harmonic transition-state theory on r²SCAN+rVV10//rev-vdW-DF2 gives on Ir(100), the step Ir(cyclo-CCH2CH2CHCHCH2CH2CH)(a) → Ir(a) + cyclo-CCH2CH2CHCHCH2CH2CH(a) (remark: the same calculation in rev-vdW-DF2 missed its lab check on barriers; a much lower path may exist; an earlier saddle may be higher; further bonds break past the saddle) a log10(kf/s⁻¹) at 200 °C of 2.6, a log10(kf/s⁻¹) at 300 °C of 4.5, a log10(kf/s⁻¹) at 400 °C of 5.7 and a lg(k_rev/s⁻¹) at 300 °C, site-normalised, unit coverages of 8.1.

harmonic transition-state theory on r²SCAN+rVV10//rev-vdW-DF2 predicts that the reaction Al(CH3CH(CH2)CH3)F* → Al(CH3CH(CH2)CH3)* + F* on Al-terminated D023-ZrAl3(110) (remark: the same calculation in rev-vdW-DF2 missed its lab check on barriers) has a log10(kf/s⁻¹) at 200 °C of 8.3, a log10(kf/s⁻¹) at 300 °C of 9.1, a log10(kf/s⁻¹) at 400 °C of 9.7 and a lg(k_rev/s⁻¹) at 300 °C, site-normalised, unit coverages of 10.8.

harmonic transition-state theory on rev-vdW-DF2 gives the reaction CH2C* → CH2* + C* on Al/Cu-terminated η2-CuAl(001) (axes b < c < a) (remark: this method missed its lab check on barriers) a log10(kf/s⁻¹) at 200 °C of -7.4, a log10(kf/s⁻¹) at 300 °C of -3.9, a log10(kf/s⁻¹) at 400 °C of -1.4 and a lg(k_rev/s⁻¹) at 300 °C, site-normalised, unit coverages of -1.7.

harmonic transition-state theory on optB88-vdW//rev-vdW-DF2 gives the reaction Ru(dmpd)2* → Ru(CH3C(CH)CHC(CH2)CH3)(dmpd)* + H* on Ru(0001) precovered with 7.5 O per nm² (1.59 nm² cell, dmpd: 2,4-dimethylpentadienyl) (remark: the same calculation in rev-vdW-DF2 missed its lab check on clean surfaces' barriers; may be too fast, as any rise to the separated fragments isn't counted) a log10(kf/s⁻¹) at 200 °C of 10.3, a log10(kf/s⁻¹) at 300 °C of 10.9 and a log10(kf/s⁻¹) at 400 °C of 11.3.

harmonic transition-state theory on RPBE//rev-vdW-DF2 predicts that the reaction Ni(tmeda)Cl2* → Ni(tmeda)Cl* + Cl* on Al-terminated Ni2Al3(10-11) (tmeda: tetramethylethylenediamine) (remark: may be bound too weakly, as this method favours another spin; it probably has a faster way to split) has a log10(kf/s⁻¹) at 200 °C of 12.4, a log10(kf/s⁻¹) at 300 °C of 12.4, a log10(kf/s⁻¹) at 400 °C of 12.4, a lg(k_rev/s⁻¹) at 300 °C, site-normalised, unit coverages of 5.1 and a log10 of the reactive uptake coefficient per gas-surface collision at T = 300 °C of 0.0.

harmonic transition-state theory on optB88-vdW//rev-vdW-DF2 gives the reaction Rh(cyclo[CH2CH2CHCHCH2CHCHCH])(EtCp)* → Rh(EtCp)* + cyclo[CH2CH2CHCHCH2CHCHCH]* on Rh(111) (remark: the same calculation in rev-vdW-DF2 missed its lab check on barriers; an adsorbate's ring lies on the surface, and has nearly left its metal; DFT didn't follow the whole path) a log10(kf/s⁻¹) at 200 °C of 1.8, a log10(kf/s⁻¹) at 300 °C of 3.8 and a log10(kf/s⁻¹) at 400 °C of 5.1.

harmonic transition-state theory on rev-vdW-DF2 predicts that the surface reaction SiCl2_ad → SiCl_ad + Cl_ad on Si-terminated Mo3Si(110) in the presence of 8.9 coadsorbed C per nm² (1.35 nm² of surface per periodic cell) (remark: this method missed its lab check on clean surfaces' barriers; the surface itself rearranges; an adsorbed state may be short-lived; the saddle has no imaginary mode on a rigid slab; may include a further rebuilding of the surface) has a log10(kf/s⁻¹) at 200 °C of 7.5, a log10(kf/s⁻¹) at 300 °C of 8.5 and a log10(kf/s⁻¹) at 400 °C of 9.2.

harmonic transition-state theory on rev-vdW-DF2 gives the reaction Ti(C6H6)2* → Ti(C6H6)* + C6H6* on Si-terminated C54-TiSi2(111) precovered with 3.9 N(CH3)2 per nm² (1.82 nm² cell) (remark: this method missed its lab check on clean surfaces' barriers; the barrier may be too high, as the path starts above the reactants' lowest state; the layer rearranges into a higher form than its reference, and a lower one may exist; the search may have missed a lower arrangement of the layer; DFT didn't follow the whole path; may be too fast, as any rise to the separated fragments isn't counted) a log10(kf/s⁻¹) at 200 °C of -11.8, a log10(kf/s⁻¹) at 300 °C of -7.8, a log10(kf/s⁻¹) at 400 °C of -5.0 and a log10 of the reactive sticking coefficient at 300 °C, neglecting site blocking by the layer of -20.2.

harmonic transition-state theory on r²SCAN+rVV10//rev-vdW-DF2 predicts that the reaction WOCl4* → WOCl3* + Cl* on Si-terminated tetragonal WSi2(112) precovered with 12.1 O per nm² (1.24 nm² cell) (remark: the same calculation in rev-vdW-DF2 missed its lab check on clean surfaces' barriers; the surface itself rearranges; it may split as it lands; the barrier may be far too high, as the path may not begin at the reactant's lowest pose; the layer rearranges into a higher form than its reference, and a lower one may exist; may include a further rebuilding of the surface; a lower path, on which other bonds change too, may exist) has a log10(kf/s⁻¹) at 200 °C of -2.4, a log10(kf/s⁻¹) at 300 °C of 0.1 and a log10(kf/s⁻¹) at 400 °C of 1.8.

harmonic transition-state theory on rev-vdW-DF2 gives the reaction Hf(MeCp)2* → Hf(MeCp)* + (MeCp)* on Si-terminated HfSi(210) (axes b < c < a) (remark: this method missed its lab check on barriers) a log10(kf/s⁻¹) at 200 °C of 4.5, a log10(kf/s⁻¹) at 300 °C of 6.0, a log10(kf/s⁻¹) at 400 °C of 7.1 and a lg(k_rev/s⁻¹) at 300 °C, site-normalised, unit coverages of 3.7.

harmonic transition-state theory on rev-vdW-DF2 predicts that the reaction MoO2(acac)2* → MoO2(acac)* + acac* on Mo(110) precovered with 14.3 Al per nm² (1.75 nm² cell, acac: acetylacetonate) (remark: this method missed its lab check on clean surfaces' barriers; the barrier may be too high, as the path starts above the reactants' lowest state; a lower path, on which other bonds change too, may exist; only an estimate, as no saddle converged; may be too fast, as any rise to the separated fragments isn't counted; further bonds break past the saddle) has a log10(kf/s⁻¹) at 200 °C of -3.2, a log10(kf/s⁻¹) at 300 °C of -0.2, a log10(kf/s⁻¹) at 400 °C of 2.0 and a log10 of the reactive uptake coefficient per gas-surface collision at T = 300 °C of 0.0.

harmonic transition-state theory on rev-vdW-DF2 predicts that the reaction SiH2I2* → SiHI2* + H* on Si-terminated IrSi(011) (axes b < a < c) precovered with 5.1 F per nm² (1.57 nm² of surface per periodic cell) (remark: this method missed its lab check on clean surfaces' barriers; it may split as it lands; the saddle is mainly another motion than the bond's breaking) has a log10(kf/s⁻¹) at 200 °C of 11.5, a log10(kf/s⁻¹) at 300 °C of 11.6 and a log10(kf/s⁻¹) at 400 °C of 11.7.

harmonic transition-state theory on r²SCAN+rVV10//rev-vdW-DF2 predicts that the elementary step Mo(OH)Cl4* + * → MoCl4* + OH* on Si-terminated Mo5Si3(110) (remark: the same calculation in rev-vdW-DF2 missed its lab check on barriers) has a log10(kf/s⁻¹) at 200 °C of 10.2, a log10(kf/s⁻¹) at 300 °C of 10.8 and a log10(kf/s⁻¹) at 400 °C of 11.2.

harmonic transition-state theory on r²SCAN+rVV10//rev-vdW-DF2 gives the reaction Si3H8* + Cl* → SiH3SiH2SiH2* + HCl* on Si-terminated NiSi2(111) precovered with 8.7 Cl per nm² (1.15 nm² of surface per periodic cell) (remark: the same calculation in rev-vdW-DF2 missed its lab check on clean surfaces' barriers; the surface itself rearranges; the layer rearranges into a higher form than its reference, and a lower one may exist; the barrier may be too high, as the path starts above the reactants' lowest state; only an estimate, as no saddle converged) a log10 of the site-normalized forward rate constant in s⁻¹ at unit coverages, 200 °C of -15.2, a log10 of the site-normalized forward rate constant in s⁻¹ at unit coverages, 300 °C of -10.5, a log10 of the site-normalized forward rate constant in s⁻¹ at unit coverages, 400 °C of -7.2 and a lg(k_rev/s⁻¹) at 300 °C, site-normalised, unit coverages of -5.8.

harmonic transition-state theory on rev-vdW-DF2 predicts that the surface reaction CH4* → CH3* + H* over Al-terminated Al3Ta(110) with a preadsorbed CH3 density of 8.6 per nm² (1.4 nm² of surface per periodic cell) (remark: this method missed its lab check on clean surfaces' barriers; the layer has a lower arrangement that the search missed; the layer rearranges into a higher form than its reference, and a lower one may exist) has a log10(kf/s⁻¹) at 200 °C of -15.5, a log10(kf/s⁻¹) at 300 °C of -11.1, a log10(kf/s⁻¹) at 400 °C of -8.1 and a log10 of the reactive sticking coefficient at 300 °C, neglecting site blocking by the layer of -22.6.

harmonic transition-state theory on r²SCAN+rVV10//rev-vdW-DF2 predicts that the reaction Al(CH3CH(CH2)CH3)(Me-amd)* → Al(CH3CH(CH2)CH3)* + Me-amd* on Al-terminated NiAl(100) (Me-amd: N,N'-dimethylacetamidinate) (remark: the same calculation in rev-vdW-DF2 missed its lab check on barriers; DFT didn't follow the whole path) has a log10(kf/s⁻¹) at 200 °C of 3.8, a log10(kf/s⁻¹) at 300 °C of 5.4, a log10(kf/s⁻¹) at 400 °C of 6.6 and a lg(k_rev/s⁻¹) at 300 °C, site-normalised, unit coverages of 4.2.

harmonic transition-state theory on rev-vdW-DF2 gives the splitting of surface-bound Ta(CH3)(NH2)Cl2 into surface-bound Ta(CH3)Cl2 and NH2 on the nitrogen-terminated (10-11) face of the epsilon phase of TaN (remark: this method missed its lab check on barriers) a log10(kf/s⁻¹) at 200 °C of 5.3, a log10(kf/s⁻¹) at 300 °C of 6.8, a log10(kf/s⁻¹) at 400 °C of 7.8 and a lg(k_rev/s⁻¹) at 300 °C, site-normalised, unit coverages of 1.4.

harmonic transition-state theory on r²SCAN+rVV10//rev-vdW-DF2 gives the reaction CHNH2* → CNH2* + H* on Al/Ru-terminated RuAl(110) (remark: the same calculation in rev-vdW-DF2 missed its lab check on barriers; the slab's lower magnetic state isn't used) a log10(kf/s⁻¹) at 200 °C of 10.0, a log10(kf/s⁻¹) at 300 °C of 10.6, a log10(kf/s⁻¹) at 400 °C of 11.0 and a lg(k_rev/s⁻¹) at 300 °C, site-normalised, unit coverages of 1.1.

harmonic transition-state theory on rev-vdW-DF2 gives the reaction IrF6* + Al* → IrF5* + AlF* on Al/Ir-terminated IrAl(110) precovered with 3.9 Al per nm² (1.02 nm² of surface per periodic cell) (remark: this method missed its lab check on clean surfaces' barriers; an adsorbed state may be short-lived; it may split as it lands; the saddle is mainly another motion than the bond's breaking; may be too fast, as any rise to the separated fragments isn't counted; further bonds break past the saddle) a log10 of the site-normalized forward rate constant in s⁻¹ at unit coverages, 200 °C of 9.1, a log10 of the site-normalized forward rate constant in s⁻¹ at unit coverages, 300 °C of 9.8 and a log10 of the site-normalized forward rate constant in s⁻¹ at unit coverages, 400 °C of 10.2.

harmonic transition-state theory on rev-vdW-DF2 gives the surface reaction cyclo[C(CH3)CH2CH2CH2CH2](ads) → cyclo[C(CH3)CH2CH2CH2CH](ads) + H(ads) on HfN(100) with mixed Hf/N termination (remark: this method missed its lab check on barriers) a log10(kf/s⁻¹) at 200 °C of 2.2, a log10(kf/s⁻¹) at 300 °C of 4.2, a log10(kf/s⁻¹) at 400 °C of 5.6 and a lg(k_rev/s⁻¹) at 300 °C, site-normalised, unit coverages of 4.7.

harmonic transition-state theory on r²SCAN+rVV10//rev-vdW-DF2 gives Si3H8(ads) → SiH3SiH2(ads) + SiH3(ads) on iPr-dad-precovered Ni/Si-terminated NiSi(111) (0.6 iPr-dad per nm²) (1.54 nm² cell, iPr-dad: 1,4-diisopropyl-1,4-diazabutadiene) (remark: the same calculation in rev-vdW-DF2 missed its lab check on clean surfaces' barriers; an adsorbed state may be short-lived; a lower path, on which other bonds change too, may exist) a log10(kf/s⁻¹) at 200 °C of 8.2, a log10(kf/s⁻¹) at 300 °C of 8.6 and a log10(kf/s⁻¹) at 400 °C of 8.9.

harmonic transition-state theory on RPBE//rev-vdW-DF2 predicts that the surface reaction W(C2H5)Cl4* + H* ⟶ WCl4* + C2H6* on the W(110) slab (remark: only an estimate, as no saddle converged) has a log10 of the site-normalized forward rate constant in s⁻¹ at unit coverages, 200 °C of -2.2, a log10 of the site-normalized forward rate constant in s⁻¹ at unit coverages, 300 °C of 0.5, a log10 of the site-normalized forward rate constant in s⁻¹ at unit coverages, 400 °C of 2.5 and a lg(k_rev/s⁻¹) at 300 °C, site-normalised, unit coverages of -1.1.

harmonic transition-state theory on optB88-vdW//rev-vdW-DF2 gives the step CHCHCHC* → CHCHC* + CH* on the tetragonal polymorph of MoSi2, (110) facet, Mo/Si-terminated (remark: the same calculation in rev-vdW-DF2 missed its lab check on barriers) a log10(kf/s⁻¹) at 200 °C of -0.8, a log10(kf/s⁻¹) at 300 °C of 1.7, a log10(kf/s⁻¹) at 400 °C of 3.5 and a lg(k_rev/s⁻¹) at 300 °C, site-normalised, unit coverages of -6.1.

harmonic transition-state theory on RPBE//rev-vdW-DF2 gives the reaction RuCl2(CO)3* → RuCl(CO)3* + Cl* on Ru/Si-terminated CsCl-type RuSi(110) precovered with 6.2 CH3 per nm² (0.97 nm² cell) (remark: the surface itself rearranges; the layer rearranges into a higher form than its reference, and a lower one may exist; an adsorbed state may be short-lived; the barrier may be too high, as the path starts above the reactants' lowest state; the saddle has no imaginary mode on a rigid slab; may be too fast, as any rise to the separated fragments isn't counted; the reactant is unbound in this method, so this means little) a log10(kf/s⁻¹) at 200 °C of 4.9, a log10(kf/s⁻¹) at 300 °C of 6.3 and a log10(kf/s⁻¹) at 400 °C of 7.2.

harmonic transition-state theory on RPBE//rev-vdW-DF2 predicts that the reaction CoCp(CO)2* → Co(cyclo[CCHCHCHCH])(CO)2* + H* on Co/Si-terminated CoSi(100) precovered with 15.4 H per nm² (1.56 nm² cell) (remark: the barrier may be too high, as the path starts above the reactants' lowest state; may be too fast, as any rise to the separated fragments isn't counted; the reactant is unbound in this method, so this means little) has a log10(kf/s⁻¹) at 200 °C of 4.8, a log10(kf/s⁻¹) at 300 °C of 6.1 and a log10(kf/s⁻¹) at 400 °C of 7.1.

harmonic transition-state theory on RPBE//rev-vdW-DF2 gives the elementary step Mo(NH3)P* → Mo(NH3)* + P* on β-Mo2N(001) (Mo/N termination) (remark: an earlier saddle may be higher; no saddle was found on the path) a log10(kf/s⁻¹) at 200 °C of 9.1, a log10(kf/s⁻¹) at 300 °C of 10.1, a log10(kf/s⁻¹) at 400 °C of 10.8 and a lg(k_rev/s⁻¹) at 300 °C, site-normalised, unit coverages of 10.8.

harmonic transition-state theory on RPBE//rev-vdW-DF2 gives the formation of ScI2* and I* from ScI3* on the Al/Sc-terminated Al3Sc(111) slab with CH3CH(CH2)CH3 preadsorbed at a surface density of 3.4 nm⁻² (1.16 nm² of surface per periodic cell) (remark: the layer rearranges into a higher form than its reference, and a lower one may exist; the barrier may be too high, as the path starts above the reactants' lowest state; the saddle has no imaginary mode on a rigid slab; may be too fast, as any rise to the separated fragments isn't counted; the reactant is unbound in this method, so this means little) a log10(kf/s⁻¹) at 200 °C of 10.3, a log10(kf/s⁻¹) at 300 °C of 10.6 and a log10(kf/s⁻¹) at 400 °C of 10.9.

harmonic transition-state theory on optB88-vdW//rev-vdW-DF2 predicts that the reaction Al(iPr-amd)(C2H5)2* → Al(iPr-amd)(C2H5)* + C2H5* on Al/Cu-terminated θ-CuAl2(101) (iPr-amd: N,N'-diisopropylacetamidinate) (remark: the same calculation in rev-vdW-DF2 missed its lab check on barriers) has a log10(kf/s⁻¹) at 200 °C of 7.6, a log10(kf/s⁻¹) at 300 °C of 8.4, a log10(kf/s⁻¹) at 400 °C of 9.0, a lg(k_rev/s⁻¹) at 300 °C, site-normalised, unit coverages of 3.0 and a log10 of the reactive uptake coefficient per gas-surface collision at T = 300 °C of -1.8.

harmonic transition-state theory on optB88-vdW//rev-vdW-DF2 gives SiH2I2* ⟶ SiHI2* + H* on a 3.4 nm⁻² EtCp-precovered, Si-terminated CoSi2(111) surface (1.49 nm² of surface per periodic cell) (remark: the same calculation in rev-vdW-DF2 missed its lab check on clean surfaces' barriers; the layer has a lower arrangement that the search missed; the barrier may be too low, as DFT didn't follow the whole path) a log10(kf/s⁻¹) at 200 °C of -4.0, a log10(kf/s⁻¹) at 300 °C of -1.1, a log10(kf/s⁻¹) at 400 °C of 1.0 and a log10 of the reactive sticking coefficient at 300 °C, neglecting site blocking by the layer of -12.8.